{"formula": "GeTe2F12", "sg": "Pnnm", "xc": "r2SCAN", "conduction-band effective mass along b [m_0]": 0.93, "m_e* along c [m_0]": 1.1, "a-axis electron effective mass [m_0]": 1.5}
{"formula": "ZnMn3O7", "sg": "R-3", "xc": "r²SCAN+U", "conduction-band effective mass parallel to the ab plane [m_0]": 1.7, "m_e* along c [m_0]": 2.2}
{"formula": "C3H3O3N2Br", "sg": "P21/m", "xc": "r²SCAN+rVV10", "effective mass of conduction electrons along a direction inclined 20° to the reciprocal lattice vector a* [m_0]": 5.0, "conduction-band effective mass along b [m_0]": 5.5, "conduction-band effective mass at 20° from the c axis [m_0]": 8.6}
{"formula": "AgCuF5", "sg": "P-1", "xc": "r2SCAN", "electron effective mass at 10° from the a axis [m_0]": 1.3, "m_e* at 22° from [110] [m_0]": 4.3, "conduction-band effective mass at 15° from the normal to the (001) plane [m_0]": 6.1}
{"formula": "Li2SrSnS4", "sg": "I-42m", "xc": "r2SCAN", "conduction-band effective mass parallel to the ab plane [m_0]": 0.80, "m_e* along c [m_0]": 0.78}
{"formula": "Rb6AlAs3", "sg": "P21/m", "xc": "r²SCAN+rVV10", "effective electron mass along a* [m_0]": 0.19, "m_e* along c [m_0]": 0.22, "conduction-band effective mass along b [m_0]": 0.35}
{"formula": "TlZnRuCl6", "sg": "P312", "xc": "r²SCAN+rVV10", "conduction-band effective mass parallel to the ab plane [m_0]": 7.5}
{"formula": "KCeCr2O8", "sg": "P-3m1", "xc": "r²SCAN+U", "conduction-band effective mass parallel to the ab plane [m_0]": 2.2, "m_e* along c [m_0]": 24}
{"formula": "NaRuCl6", "sg": "R-3m", "xc": "r²SCAN+rVV10", "conduction-band effective mass parallel to the ab plane [m_0]": 4.6, "m_e* along c [m_0]": 4.0}
{"formula": "Ca2PaScP4", "sg": "P2/m", "xc": "r2SCAN", "m_e* at 3° from [101] [m_0]": 0.28, "conduction-band effective mass along b [m_0]": 0.33, "m_e* at 4° from [10−1] [m_0]": 1.6}
{"formula": "Ca(BF4)F", "sg": "C2/c", "xc": "r2SCAN", "m_e* at 4° from [10−1] [m_0]": 0.64, "conduction-band effective mass along b [m_0]": 0.65, "m_e* at 3° from [101] [m_0]": 0.72}
{"formula": "NaTlCaCl4", "sg": "Imma", "xc": "r²SCAN+rVV10", "m_e* along c [m_0]": 1.2, "a-axis electron effective mass [m_0]": 1.5, "conduction-band effective mass along b [m_0]": 3.9}
{"formula": "Ba3Sc2UO9", "sg": "P-3m1", "xc": "r2SCAN", "m_e* along c [m_0]": 27}
{"formula": "K4PuO5", "sg": "P-1", "xc": "r2SCAN", "conduction-band effective mass at 6° to the b direction [m_0]": 18}
{"formula": "NiICl", "sg": "C2/m", "xc": "r²SCAN+U+rVV10", "conduction-band effective mass along b [m_0]": 1.6, "m_e* along c [m_0]": 4.5}
{"formula": "BeBrF", "sg": "P21/c", "xc": "r²SCAN+rVV10", "m_e* along c [m_0]": 0.39, "conduction-band effective mass along b [m_0]": 0.45, "effective electron mass along a* [m_0]": 0.48}
{"formula": "Cs2HfI2Br4", "sg": "I4/mmm", "xc": "r²SCAN+rVV10", "conduction-band effective mass parallel to the ab plane [m_0]": 2.0, "m_e* along c [m_0]": 0.91}
{"formula": "C4H4N6O7", "sg": "P-1", "xc": "r²SCAN+rVV10", "conduction-band effective mass at 12° from the c axis [m_0]": 8.7, "m_e* at 18° from [11−1] [m_0]": 18, "m_e* at 4° from [1−10] [m_0]": 35}
{"formula": "ordered SnSe0.5S0.5", "sg": "Pmc21", "xc": "r²SCAN+rVV10", "a-axis electron effective mass [m_0]": 0.19, "conduction-band effective mass along b [m_0]": 0.22, "m_e* along c [m_0]": 0.58}
{"formula": "Ba2BeP2", "sg": "Ibam", "xc": "r²SCAN+rVV10", "m_e* along c [m_0]": 0.18, "a-axis electron effective mass [m_0]": 0.70, "conduction-band effective mass along b [m_0]": 0.94}
{"formula": "LiSbO3", "sg": "Pnna", "xc": "r2SCAN", "m_e* along c [m_0]": 0.39, "a-axis electron effective mass [m_0]": 0.42, "conduction-band effective mass along b [m_0]": 0.56}
{"formula": "LiH2As3O9", "sg": "P21/c", "xc": "r2SCAN", "conduction-band effective mass at 12° from the c axis [m_0]": 0.52, "conduction-band effective mass along b [m_0]": 0.56, "effective mass of conduction electrons along a direction inclined 12° to the reciprocal lattice vector a* [m_0]": 0.80}
{"formula": "LaSbO2Se", "sg": "Cmcm", "xc": "r2SCAN", "m_e* along c [m_0]": 0.42, "a-axis electron effective mass [m_0]": 0.55, "conduction-band effective mass along b [m_0]": 2.7}
{"formula": "K2Cr3Cl2F6", "sg": "P21/c", "xc": "r²SCAN+U", "m_e* along c [m_0]": 1.8, "conduction-band effective mass along b [m_0]": 45}